First-principles data

- CaAg2Sn (Pmmn), (100) surface, 12.2 Å film: LDA (VWN) (remark: doubtful: it includes the strain energy of another functional's geometry) surface energy per unit area 0.93 J m⁻²
- MnAlSi (Pnma), (010) surface, 9.1 Å film: r2SCAN meta-GGA (remark: doubtful: it includes the strain energy of another functional's geometry) surface energy per unit area 2.13 J m⁻²
- AlGeP(11-20) surface (P3m1), film thickness 7.8 Å: HSE06 hybrid DFT (remark: doubtful: it includes the strain energy of another functional's geometry) surface energy per unit area 1.03 J m⁻²
- YZn4Ga2(110) surface (Cmmm), film thickness 7.7 Å: r2SCAN meta-GGA surface energy per unit area 1.18 J m⁻²